{"compound": "NiPd2Pt2", "space_group": "R-3m", "method": "r²SCAN", "average Bader charge of Ni [e]": 0.49, "average Bader charge of Pd [e]": 0.02, "average Bader charge of Pt [e]": -0.26}
{"compound": "Ca2Ir4GeAs3", "space_group": "P-4m2", "method": "r²SCAN", "average Bader charge of Ca [e]": 1.43, "average Bader charge of Ir [e]": -0.80, "average Bader charge of Ge [e]": 0.44, "average Bader charge of As [e]": -0.03}
{"compound": "Au2In3", "space_group": "P6_3/mmc", "method": "r²SCAN", "average Bader charge of Au [e]": -0.94, "average Bader charge of In [e]": 0.63}
{"compound": "CsYbP2O7", "space_group": "P21/c", "method": "r²SCAN", "average Bader charge of Cs [e]": 0.91, "average Bader charge of Yb [e]": 2.30, "average Bader charge of P [e]": 3.88, "average Bader charge of O [e]": -1.57}
{"compound": "La6Ge2AsSe3", "space_group": "C2/m", "method": "r²SCAN+rVV10", "average Bader charge of La [e]": 1.61, "average Bader charge of Ge [e]": -1.86, "average Bader charge of As [e]": -1.74, "average Bader charge of Se [e]": -1.40}
{"compound": "FeNi2Cu", "space_group": "Pmmm", "method": "r²SCAN", "average Bader charge of Fe [e]": 0.43, "average Bader charge of Ni [e]": -0.20, "average Bader charge of Cu [e]": -0.04}
{"compound": "Al2Te5", "space_group": "C2/m", "method": "r²SCAN+rVV10", "average Bader charge of Al [e]": 1.96, "average Bader charge of Te [e]": -0.79}
{"compound": "C26H32N8O6S2", "space_group": "P-1", "method": "r²SCAN+rVV10", "average Bader charge of C [e]": 0.30, "average Bader charge of H [e]": 0.14, "average Bader charge of O [e]": -1.30, "average Bader charge of N [e]": -1.35, "average Bader charge of S [e]": 3.13}